compound & space group & functional & remark & result \\
\hline
KBa2AsO5 & Immm & r2SCAN & - & heat of formation -2.16 eV/atom \\
CdBi2PbO6 & R3 & r2SCAN & doubtful & CBM effective mass 3.77 m0 \\